r2SCAN+U linear response, Monte Carlo predicts that K3CoI5 (Pnma) (transition: Néel) has a Néel temperature from linear-response theory of 6.0 K.